Computed values

beta-GaN, uniaxial strain ∥ [001]: +1.5%
functional: r²SCAN+D3(BJ)
hole effective mass mh* harmonically averaged over directions: 0.384 m_e
E_strain: 1.364 meV per atom
uniaxial stress σ (positive in tension): 2.644 GPa
lab value: unstrained GaN (P63mc): hole mass = 0.6 m_e (300 K)

Mg4Zn3O7 (Cm), -1.5% uniaxial strain along [001]
functional: DFT-LDA
hole effective mass mh* harmonically averaged over directions: 1.335 m_e

BeCd4Zn3Te8 (Pm, #6), +2% (100) biaxial strain, out-of-plane dimension fixed
functional: PBE+D3(BJ)
hole effective mass mh* harmonically averaged over directions: 0.263 m_e

Sr2TiSnO6 (P4/mmm), at 8 GPa
functional: DFT (PBEsol)
remark: doubtful
hole effective mass mh* harmonically averaged over directions: 1.051 m_e

SrTiO3 (P4mm, #99), +1.6% (001) biaxial strain, out-of-plane dimension fixed
functional: DFT (PBE)
remark: doubtful
hole effective mass mh* harmonically averaged over directions: 1.142 m_e

M'-YTaO4, +1.5% (100) biaxial strain
functional: DFT-LDA
hole effective mass mh* harmonically averaged over directions: 1.797 m_e
E_strain: 4.807 meV per atom
average in-plane stress (tensile positive): 4.250 GPa

zabuyelite (Li2CO3), -0.75% (100) biaxial strain
functional: GLLB-SC
remark: doubtful
hole effective mass mh* harmonically averaged over directions: 6.338 m_e

LaSn2TaO6 (C2/m, #12)
functional: DFT (PBEsol)
hole effective mass mh* harmonically averaged over directions: 0.972 m_e